DFT results

When a neutral scandium-site vacancy (site 2 of 3) in rhombohedral ordered Sc0.6In0.2Ga0.2N (R3m, #160) (supercell size: 40 atoms) is calculated with r2SCAN meta-GGA, the average displacement of first-nearest-neighbor atoms away from the defect site is 0.130 Å and the maximum displacement of a host atom from its unrelaxed position is 0.134 Å. We ran DFT (PBEsol) on a neutral phosphorus-on-palladium antisite in orthorhombic Rb2PdP2 (Cmcm, #63) (supercell size: 30 atoms) (remark: doubtful: the moment doesn't fit the electron count, so bands are partly filled on this k-mesh) and found that its total spin magnetic moment of the cell is 0.831 Bohr magnetons and its highest spin magnetic moment among all atomic sites is 0.142 Bohr magnetons. When a neutral Ca vacancy in Ca2Pt3AgGe4 (P-4m2) (30-atom cell) is calculated with DFT-LDA, the N(E) within ~0.4 eV of EF is 0.462 states/eV per atom. When a monoclinic Sr2SbSnP(010) slab (P21/m, #11) (4.4 Å thin film) is calculated with HSE06 hybrid DFT, the IP is 4.24 eV. When the (001) surface of YNi2Zn4 (P42/mnm) (8.0 Å film) is calculated with MACE-MPA-0 (machine-learned potential), the E_surf is 1.26 J/m². We ran DFT-LDA on a sheet of hexagonal MoTe2 (P-6m2, #187) (N = 2 layers) and found that its IP is 5.11 eV. Measurements on MoTe2 (P63/mmc) find an ionisation energy of 4.9 eV ((0001) face, photoemission). When La substituting for Th in Mg2Th (Fd-3m) (1 in 8) is calculated with TM (remark: doubtful: it includes the strain energy of another functional's geometry), the energy of substitution is -0.34 eV. When Hf3MnN (Cmcm) is calculated with PBEsol+DMFT, the maximum dynamically screened moment of a d shell in the paramagnetic state is 0.685 Bohr magnetons, the largest unscreened (instantaneous) d-shell local moment is 2.081 Bohr magnetons and the quasiparticle mass enhancement factor m*/mb is 1.258. When a rhombohedral IrRh2NiAl4(10-10) slab (R-3m, #166) (6.0 Å thin film) is calculated with HSE06 hybrid DFT, the N(E) within ~0.2 eV of EF is 0.198 states/eV per atom. We ran rSCAN on oxygen incorporated on the nitrogen sublattice (site 2 of 3) in rhombohedral Ti7C2N5 (R-3m, #166) (dopant: O, 20%) and found that its N(E) within ~0.4 eV of EF is 0.429 states/eV per atom. When monoclinic Ti3Si5C8 (Pm, #6) is calculated with HSE06 hybrid DFT, the theoretical maximum gap around the Fermi energy is 1.865 eV and the theoretical occupied-unoccupied gap is 1.865 eV. We ran r2SCAN+SOC on a hexagonal AgF(10-10) slab (P63/mmc, #194) (13.2 Å thin film) (remark: doubtful) and found that its workfunction is 5.32 eV.